DFT results

amorphous phase of In-Ga-Zn-O with 5:1:6 cation stoichiometry, O atom (bonded to 1 In and 3 Zn at 1.94 to 2.13 Å), defect-free, quenched sample 7; r2SCAN (remark: such values missed their lab check; a learned potential made the glass); ¹⁷O quadrupolar coupling constant C_Q -1.22 MHz; asymmetry parameter η of the electric field gradient tensor 0.89
amorphous-phase Ga2O3, O atom (bonded to 3 Ga; 3.68 Å from the defect) at an O vacancy holding one H (charge -1; as H on metal; the missing O was bonded to 3 Ga; nearest metals Ga at 1.4 Å, Ga at 1.5 Å, Ga at 2.6 Å, Ga at 2.8 Å and Ga at 3.4 Å); LAK on r2SCAN geometries (remark: such values missed their lab check; a learned potential made the glass; the structure isn't a minimum in HSE06; metals trap two of the electrons); ¹⁷O quadrupolar coupling constant C_Q 3.71 MHz
amorphous phase of In-Ga-Zn-O with 1:1:2 cation stoichiometry, O atom (bonded to 4 Zn; 3.78 Å from the defect) at an O vacancy holding one H (charge +1; as H on metal; the missing O was bonded to 2 Ga and 1 Zn; nearest metals Ga at 1.8 Å, Zn at 2.2 Å, Ga at 2.9 Å, Zn at 3.1 Å and Zn at 3.2 Å); HSE06 on r2SCAN geometries (remark: such values missed their lab check; a learned potential made the glass; includes a lasting rearrangement of the glass); ¹⁷O quadrupolar coupling constant C_Q -2.49 MHz
amorphous In-Ga-Zn oxide (In:Ga:Zn = 1:3:2), O atom (bonded to 2 Ga and 1 Zn; 2.49 Å from the defect) at an O vacancy with one H 3.9 Å away (charge -1; as H on metal; the missing O was bonded to 2 Ga and 1 Zn; the metals nearest to the vacant site are Zn at 1.2 Å, Ga at 1.8 Å, Ga at 2.2 Å, Zn at 3.1 Å and Zn at 3.6 Å); HSE06 on r2SCAN geometries (remark: such values missed their lab check; a learned potential made the glass; metals trap two of the electrons, and in HSE06 such forms are almost never as stable as charge +1; includes a lasting rearrangement of the glass); ¹⁷O quadrupolar coupling constant C_Q 6.13 MHz
amorphous Ga-Zn-O with Ga:Zn = 2:1, O atom (bonded to 2 Ga and 1 Zn at 1.84 to 2.07 Å) (the higher in coupling of 2 such), defect-free, quenched sample 5; r2SCAN (remark: such values missed their lab check; a learned potential made the glass); ¹⁷O quadrupolar coupling constant C_Q 5.45 MHz; asymmetry parameter η of the electric field gradient tensor 0.79
amorphous In-Ga oxide (In:Ga = 2:1), O atom (bonded to 2 In and 1 Ga; 2.67 Å from the defect) at interstitial H (charge +1; as a hydroxyl; nearest metals In at 2.5 Å, In at 2.7 Å, Ga at 2.7 Å, In at 2.7 Å and In at 2.9 Å); HSE06 on r2SCAN geometries (remark: such values missed their lab check; a learned potential made the glass); ¹⁷O quadrupolar coupling constant C_Q 5.53 MHz
amorphous In-Ga oxide (In:Ga = 3:1), O atom (bonded to 4 In; 3.90 Å from the defect) at an O vacancy (charge 0; the missing O was bonded to 4 In; nearest metals In at 1.5 Å, In at 2.2 Å, In at 2.2 Å, In at 2.5 Å and In at 3.7 Å); r2SCAN (remark: such values missed their lab check; a learned potential made the glass); ¹⁷O quadrupolar coupling constant C_Q 1.87 MHz; asymmetry parameter η of the electric field gradient tensor 0.85
amorphous In-Ga oxide (In:Ga = 1:2), O atom (bonded to 1 In and 2 Ga at 1.81 to 2.11 Å), defect-free, quenched sample 6; r2SCAN (remark: such values missed their lab check; a learned potential made the glass); ¹⁷O quadrupolar coupling constant C_Q 5.58 MHz; asymmetry parameter η of the electric field gradient tensor 0.54
amorphous In-Ga-O with In:Ga = 1:5, O atom (bonded to 1 In and 2 Ga at 1.82 to 2.23 Å), defect-free, quenched sample 5; r2SCAN (remark: such values missed their lab check; a learned potential made the glass); ¹⁷O quadrupolar coupling constant C_Q 5.77 MHz; asymmetry parameter η of the electric field gradient tensor 0.40
amorphous phase of In-Ga-Zn-O with 2:3:1 cation stoichiometry, O atom (bonded to 4 In; 2.56 Å from the defect) at an O vacancy (charge +2; the missing O was bonded to 4 In; nearest metals In at 2.2 Å, In at 2.4 Å, In at 2.6 Å, Ga at 2.7 Å and In at 2.8 Å); HSE06 on r2SCAN geometries (remark: such values missed their lab check; a learned potential made the glass); ¹⁷O quadrupolar coupling constant C_Q -2.79 MHz
amorphous phase of In-Ga-Zn-O with 1:4:1 cation stoichiometry, O atom (bonded to 2 Ga and 1 Zn; 2.93 Å from the defect) at interstitial H (charge -1; as H on metal; nearest metals In at 1.7 Å, Ga at 2.6 Å, In at 2.7 Å, Ga at 2.8 Å and Zn at 2.8 Å); r2SCAN (remark: such values missed their lab check; a learned potential made the glass; usually not the lowest form at this charge); ¹⁷O quadrupolar coupling constant C_Q 6.09 MHz; asymmetry parameter η of the electric field gradient tensor 0.53
amorphous In-Zn oxide (In:Zn = 1:1), O atom (bonded to 1 In and 2 Zn; 3.40 Å from the defect) at an O vacancy with one H 4.2 Å away (charge +1; as H on metal; the missing O was bonded to 3 In and 1 Zn; the metals nearest to the vacant site are In at 2.0 Å, In at 2.3 Å, In at 2.5 Å, Zn at 2.6 Å and Zn at 2.6 Å); r2SCAN (remark: such values missed their lab check; a learned potential made the glass); ¹⁷O quadrupolar coupling constant C_Q 3.26 MHz; asymmetry parameter η of the electric field gradient tensor 0.19
amorphous Ga-Zn oxide (Ga:Zn = 5:1), O atom (bonded to 2 Ga and 1 Zn at 1.83 to 1.92 Å), defect-free, quenched sample 7; HSE06 on r2SCAN geometries (remark: such values missed their lab check; a learned potential made the glass); ¹⁷O quadrupolar coupling constant C_Q 6.74 MHz
amorphous In-Zn-O with In:Zn = 1:2, O atom (bonded to 2 In and 2 Zn; 2.92 Å from the defect) at an O vacancy holding one H (charge +1; as H on metal; the missing O was bonded to 2 In and 2 Zn; nearest metals Zn at 2.0 Å, In at 2.1 Å, Zn at 2.1 Å, In at 2.5 Å and Zn at 2.9 Å); HSE06 on r2SCAN geometries (remark: such values missed their lab check; a learned potential made the glass); ¹⁷O quadrupolar coupling constant C_Q 3.25 MHz
amorphous phase of In-Ga-Zn-O with 1:1:4 cation stoichiometry, O atom (bonded to 4 Zn; 3.11 Å from the defect) at interstitial H (charge -1; as H on metal; nearest metals Zn at 1.6 Å, Zn at 1.8 Å, Zn at 2.7 Å, Zn at 3.0 Å and Ga at 3.1 Å); LAK on r2SCAN geometries (remark: such values missed their lab check; a learned potential made the glass; usually not the lowest form at this charge); ¹⁷O quadrupolar coupling constant C_Q -2.61 MHz
amorphous In-Ga-Zn oxide (In:Ga:Zn = 2:1:1), O atom (bonded to 2 In, 1 Ga and 1 Zn; 2.71 Å from the defect) at an O vacancy holding one H (charge -1; as H on metal; the missing O was bonded to 1 In and 2 Ga; nearest metals Ga at 1.9 Å, Ga at 2.0 Å, In at 2.3 Å, In at 3.0 Å and Zn at 3.5 Å); HSE06 on r2SCAN geometries (remark: such values missed their lab check; a learned potential made the glass; it may ionize in a larger cell; metals trap two of the electrons, and in HSE06 such forms are almost never as stable as charge +1); ¹⁷O quadrupolar coupling constant C_Q -2.21 MHz
amorphous phase of In-Ga-Zn-O with 5:1:3 cation stoichiometry, O atom (bonded to 3 In and 1 Zn; 3.64 Å from the defect) at an O vacancy (charge +2; the missing O was bonded to 2 In and 2 Zn; nearest metals Zn at 2.4 Å, In at 2.6 Å, Zn at 2.6 Å, In at 2.7 Å and In at 3.3 Å); r2SCAN (remark: such values missed their lab check; a learned potential made the glass; includes a lasting rearrangement of the glass; the sign means little, as η is near 1); ¹⁷O quadrupolar coupling constant C_Q 3.53 MHz; asymmetry parameter η of the electric field gradient tensor 0.90
amorphous In-Ga-O with In:Ga = 1:1, O atom (bonded to 3 Ga; 2.71 Å from the defect) at an O vacancy with one H 3.2 Å away (charge -1; as H on metal; the missing O was bonded to 1 In and 2 Ga; the metals nearest to the vacant site are In at 1.7 Å, Ga at 1.7 Å, Ga at 2.2 Å, Ga at 2.6 Å and Ga at 3.5 Å); LAK on r2SCAN geometries (remark: such values missed their lab check; a learned potential made the glass; metals trap two of the electrons, and in HSE06 such forms are almost never as stable as charge +1; includes a lasting rearrangement of the glass); ¹⁷O quadrupolar coupling constant C_Q 5.24 MHz
amorphous phase of In-Ga-Zn-O with 1:2:1 cation stoichiometry, O atom (bonded to 2 In, 1 Ga and 1 Zn at 1.94 to 2.38 Å), defect-free, quenched sample 7; HSE06 on r2SCAN geometries (remark: such values missed their lab check; a learned potential made the glass); ¹⁷O quadrupolar coupling constant C_Q -1.86 MHz
low-density a-InGaZnO4 (ρ = 5.24 g/cm³), O atom (neighbours Ga at 1.80 Å (which has 4 O), Zn at 1.96 Å (2 O), In at 2.07 Å (6 O); 2.76 Å from the defect) at an O vacancy with one H 2.4 Å away (charge -1; as H on metal; the missing O was bonded to 1 Ga and 2 Zn; the metals nearest to the vacant site are Zn at 1.5 Å, Ga at 1.6 Å, Zn at 1.6 Å, Zn at 3.5 Å and Ga at 3.6 Å); LAK on r2SCAN geometries (remark: such values missed their lab check; a learned potential made the glass; metals trap two of the electrons, and in HSE06 such forms are almost never as stable as charge +1); ¹⁷O quadrupolar coupling constant C_Q 4.56 MHz; asymmetry parameter η of the electric field gradient tensor 0.65
amorphous-phase In2O3, O atom (bonded to 4 In; 3.11 Å from the defect) at an O vacancy with one H 2.8 Å away (charge -1; as H on metal; the missing O was bonded to 4 In; the metals nearest to the vacant site are In at 1.8 Å, In at 2.1 Å, In at 2.1 Å, In at 2.6 Å and In at 3.7 Å); r2SCAN (remark: such values missed their lab check; a learned potential made the glass; it may ionize in a larger cell; metals trap two of the electrons, and in HSE06 such forms are almost never as stable as charge +1); ¹⁷O quadrupolar coupling constant C_Q -2.36 MHz; asymmetry parameter η of the electric field gradient tensor 0.45
amorphous phase of In-Ga-Zn-O with 3:2:1 cation stoichiometry, O atom (bonded to 1 In, 1 Ga and 1 Zn; 2.54 Å from the defect) at an O vacancy holding one H (charge +1; as H on metal; the missing O was bonded to 2 In, 1 Ga and 1 Zn; nearest metals Ga at 1.9 Å, Zn at 2.1 Å, In at 2.3 Å, In at 2.7 Å and In at 3.2 Å); HSE06 on r2SCAN geometries (remark: such values missed their lab check; a learned potential made the glass); ¹⁷O quadrupolar coupling constant C_Q 2.62 MHz
amorphous In-Ga-Zn oxide (In:Ga:Zn = 3:1:1), O atom (bonded to 4 In; 3.02 Å from the defect) at an O vacancy (charge +2; the missing O was bonded to 1 In, 1 Ga and 1 Zn; nearest metals In at 2.1 Å, Ga at 2.1 Å, Zn at 2.4 Å, In at 3.2 Å and Ga at 3.3 Å); LAK on r2SCAN geometries (remark: such values missed their lab check; a learned potential made the glass); ¹⁷O quadrupolar coupling constant C_Q 2.98 MHz
amorphous phase of In-Ga-Zn-O with 1:3:6 cation stoichiometry, O atom (bonded to 2 Ga and 1 Zn; 2.42 Å from the defect) at interstitial H (charge -1; as H on metal; nearest metals Zn at 1.7 Å, Ga at 1.9 Å, Ga at 2.8 Å, In at 2.8 Å and Zn at 2.9 Å); r2SCAN (remark: such values missed their lab check; a learned potential made the glass; usually not the lowest form at this charge); ¹⁷O quadrupolar coupling constant C_Q 3.76 MHz; asymmetry parameter η of the electric field gradient tensor 0.17
amorphous Ga-Zn oxide (Ga:Zn = 1:2), O atom (bonded to 1 Ga and 2 Zn; 3.94 Å from the defect) at an O vacancy holding two H (charge 0; as two H on metals; the missing O was bonded to 1 Ga and 3 Zn; nearest metals Ga at 1.8 Å, Zn at 2.1 Å, Zn at 2.2 Å, Zn at 3.1 Å and Zn at 3.2 Å); HSE06 on r2SCAN geometries (remark: such values missed their lab check; a learned potential made the glass; includes a lasting rearrangement of the glass); ¹⁷O quadrupolar coupling constant C_Q 4.32 MHz
amorphous In-Zn-O with In:Zn = 1:5, O atom (bonded to 4 Zn; 3.28 Å from the defect) at an O vacancy holding one H (charge +1; as H on metal; the missing O was bonded to 1 In and 3 Zn; nearest metals Zn at 2.0 Å, Zn at 2.2 Å, In at 2.6 Å, Zn at 2.7 Å and Zn at 3.2 Å); r2SCAN (remark: such values missed their lab check; a learned potential made the glass); ¹⁷O quadrupolar coupling constant C_Q 3.66 MHz; asymmetry parameter η of the electric field gradient tensor 0.24
amorphous phase of In-Ga-Zn-O with 2:1:3 cation stoichiometry, O atom (bonded to 2 In and 1 Zn at 1.92 to 2.09 Å), defect-free, quenched sample 3; HSE06 on r2SCAN geometries (remark: such values missed their lab check; a learned potential made the glass); ¹⁷O quadrupolar coupling constant C_Q 5.24 MHz